Calculated properties

## C13H10ClNO2 (P-1, triclinic)
r²SCAN+rVV10 results
2p orbital population per C atom (occupied states): 2.7
occupied C 2p band centre relative to the VBM: -5.57 eV
1s orbital population per H atom (occupied states): 0.6
occupied H 1s band centre relative to the VBM: -6.79 eV
2p orbital population per O atom (occupied states): 4.5
occupied O 2p band centre relative to the VBM: -5.24 eV

## Ca2IrPd3Sb4 (P-4m2)
r2SCAN results
5p orbital population per Sb atom (occupied states): 3.6
occupied Sb 5p band center relative to the Fermi level: -3.77 eV

## TlTa(PO4)2 (C2/m, monoclinic)
r2SCAN results
6s orbital population per Tl atom (occupied states): 2.0
occupied Tl 6s band centre relative to the VBM: -1.76 eV
6p orbital population per Tl atom (occupied states): 0.4
occupied Tl 6p band centre relative to the VBM: -2.58 eV
5d orbital population per Ta atom (occupied states): 2.3
occupied Ta 5d band centre relative to the VBM: -5.12 eV

## Rb2TcI4Br2 (C2/m, monoclinic)
r²SCAN+rVV10 results
4p orbital population per Br atom (occupied states): 5.4
occupied Br 4p band centre relative to the VBM: -2.21 eV